{"formula": "gaseous SbCl2(NEtMe)", "case": "name: dichloro(ethylmethylamido)antimony", "xc": "ωB97M-V//ωB97X-D3(BJ)", "N 2p share of the orbital emptied by vertical ionization [%]": 68, "H 1s share of the orbital emptied by vertical ionization [%]": 12, "C 2p share of the orbital emptied by vertical ionization [%]": 8, "Cl 3p share of the orbital emptied by vertical ionization [%]": 6, "root-mean-square radius of the orbital emptied by vertical ionization [Å]": 1.7}
{"formula": "gaseous Cu(nacnac)(N2)", "case": "name: (N,N'-dimethyl-2,4-pentanediiminato)(dinitrogen)copper", "xc": "ωB97M-V//ωB97X-D3(BJ)", "N 2p share of the orbital emptied by vertical ionization [%]": 47, "C 2p share of the orbital emptied by vertical ionization [%]": 44, "H 1s share of the orbital emptied by vertical ionization [%]": 6, "root-mean-square radius of the orbital emptied by vertical ionization [Å]": 2.0}
{"formula": "gaseous Cu(nacnac)(PF3)", "case": "name: (N,N'-dimethyl-2,4-pentanediiminato)(trifluorophosphine)copper", "xc": "ωB97M-V//ωB97X-D3(BJ)", "N 2p share of the orbital emptied by vertical ionization [%]": 46, "C 2p share of the orbital emptied by vertical ionization [%]": 44, "H 1s share of the orbital emptied by vertical ionization [%]": 6, "root-mean-square radius of the orbital emptied by vertical ionization [Å]": 2.0}
{"formula": "gaseous GaCl2(iPr-amd)", "case": "name: dichloro(N,N'-diisopropylacetamidinato)gallium", "xc": "ωB97M-V//ωB97X-D3(BJ)", "N 2p share of the orbital emptied by vertical ionization [%]": 85, "C 2p share of the orbital emptied by vertical ionization [%]": 8, "root-mean-square radius of the orbital emptied by vertical ionization [Å]": 1.9}
{"formula": "gaseous Zr(NHMe)(NMe2)3", "case": "name: tris(dimethylamido)(methylamido)zirconium", "xc": "ωB97M-V//ωB97X-D3(BJ)", "N 2p share of the orbital emptied by vertical ionization [%]": 75, "H 1s share of the orbital emptied by vertical ionization [%]": 18, "root-mean-square radius of the orbital emptied by vertical ionization [Å]": 2.1}